Simulation summary

MgS (P63mc), Cu substituting for Mg (site 1 of 2), 1 in 16
functional: GGA-PBEsol
cell spin magnetic moment: 1 μ_B
maximum spin magnetic moment on a single atom: 0.385 μ_B

V5Si3 (P63/mcm), W substituting for V (8-fold site), 1 in 20
functional: r²SCAN
remark: doubtful
cell spin magnetic moment: 8.098 μ_B

CsLi3S2 (P-3m1), As substituting for S, 1 in 12
functional: GGA-PBE
cell spin magnetic moment: 1 μ_B
maximum spin magnetic moment on a single atom: 0.269 μ_B

Hf2PtNiGe2 (P-4m2), Au-on-Ni substitution (AuNi), 1 of 4 replaced
functional: GGA-PBEsol
remark: doubtful
cell spin magnetic moment: 0.002 μ_B
maximum spin magnetic moment on a single atom: 0.000 μ_B

BaSi6N8O (Cm), Ga-on-Si substitution (GaSi) (next to 3 N and 1 O), 1 of 12 replaced
functional: DFT-LDA
remark: doubtful
cell spin magnetic moment: 0.397 μ_B
maximum spin magnetic moment on a single atom: 0.034 μ_B

HfSiO4 (F-43m), B substituting for Si, 1 in 4
functional: GGA-PBE
cell spin magnetic moment: 1 μ_B
maximum spin magnetic moment on a single atom: 0.171 μ_B

InAlO3 (R3c), Pb-on-In substitution (PbIn), 1 of 8 replaced
functional: PW91
cell spin magnetic moment: 0.926 μ_B
maximum spin magnetic moment on a single atom: 0.229 μ_B

YSc2InN4 (I-4m2), Zn-on-In substitution (ZnIn), -0.75% biaxial strain in the (001) plane, 1/5 doping
functional: HSEsol
remark: doubtful
cell spin magnetic moment: 0.000 μ_B
maximum spin magnetic moment on a single atom: 0.000 μ_B

BN (boron nitride) (P-6m2), C-on-N substitution (CN) (site 1 of 2), doped with 4.17% carbon
functional: rev-vdW-DF2
cell spin magnetic moment: 0.999 μ_B
maximum spin magnetic moment on a single atom: 0.271 μ_B

HfSiC2 (R3m), Sb-on-Si substitution (SbSi), biaxially strained by +2.25% in the ordered crystal's own (0001) plane, 1 out of 7
functional: r²SCAN
remark: doubtful
cell spin magnetic moment: 1 μ_B

ordered InSb0.25As0.75 (P-43m), neutral As monovacancy (VAs), 32-atom host supercell
functional: GGA-PBE
remark: doubtful
cell spin magnetic moment: 0.001 μ_B
maximum spin magnetic moment on a single atom: 0.000 μ_B

ScAlN2 (P4/mmm), neutral Sc vacancy, 32-atom cell
functional: r²SCAN
remark: doubtful: the moment doesn't fit the electron count, so bands are partly filled on this k-mesh
cell spin magnetic moment: 0.758 μ_B
maximum spin magnetic moment on a single atom: 0.271 μ_B

SnF4 (tin(IV) fluoride) (I4/mmm), Al-on-Sn substitution (AlSn), 1 of 5 replaced
functional: r²SCAN+D3(BJ)-ATM
cell spin magnetic moment: 1 μ_B
maximum spin magnetic moment on a single atom: 0.258 μ_B

MnS (manganese sulfide) (R-3m), Sb-on-S substitution (SbS), 1 of 14 replaced
functional: GGA-PBEsol
remark: doubtful
cell spin magnetic moment: 0.003 μ_B
maximum spin magnetic moment on a single atom: 4.480 μ_B

sinoite (disilicon dinitride oxide), Ga-on-Si substitution (GaSi), doped with 8.33% gallium
functional: DFT-LDA
remark: doubtful
cell spin magnetic moment: 0.000 μ_B
maximum spin magnetic moment on a single atom: 0.000 μ_B

ordered W0.5Mo0.5O3 (P4mm), neutral Mo monovacancy (VMo), 32-atom host supercell
functional: GGA-PBE
cell spin magnetic moment: 4 μ_B
maximum spin magnetic moment on a single atom: 2.107 μ_B